DFT results

With r2SCAN+SOC, we obtain for electrons in HfAs2 (Pnma) (remark: The undoped crystal's own electrons and holes change the coefficient by 10 μV/K or more up to 10²¹ per cm³ at 300 K, up to 10²¹ at 600 K and up to 10²¹ at 900 K, and the second set's often at heavier doping and lower temperature too. Those values hang on the overlap, and on giving electrons and holes the same relaxation time. r2SCAN can close a real gap) a Seebeck coefficient (1e+18 cm⁻³ doping, 900 K) of -10 μV K⁻¹, a Seebeck coefficient (1e+19 cm⁻³ doping, 900 K) of -11 μV K⁻¹, a Seebeck coefficient (1e+20 cm⁻³ doping, 900 K) of -17 μV K⁻¹ and a Seebeck coefficient (1e+21 cm⁻³ doping, 900 K) of -48 μV K⁻¹.
With r2SCAN, we obtain for MgHfN2 (R-3m) a high-frequency edge of the phonon DOS of 687 1/cm, a zone-center wavenumber νLO of the highest longitudinal mode of 675 1/cm, a DOS-weighted average phonon frequency ωav of 364 1/cm, a Debye temperature from the mean phonon frequency of 699 K, a widest phononic band gap of 0 1/cm and a ZPE of 67.8 meV per atom.